DFT results

[r2SCAN molecular dynamics] boron nitride (F-43m, no. 216), B primary knock-on atom (PKA), primary knock-on atom with 4 bonds to N, directed along [-1 0.15 0.55], 46° from head-on with a bonded neighbor, aimed 0.7 Å wide of the N atom 2.9 Å ahead, 184-atom system at 0 K: highest kinetic energy reached by any atom except the primary knock-on atom after a recoil of 97.2 eV = 48.2 eV, highest kinetic energy reached by any atom except the primary knock-on atom after a recoil of 106 eV = 51.2 eV